First-principles data

## NaLi2BN2 in I4/mmm
HSE06 results
calculated lowest direct bandgap: 3.823 eV

## monoclinic HRbSn in P2₁/m, on the lattice of KSnH
HSE06 results
calculated lowest direct bandgap: 1.120 eV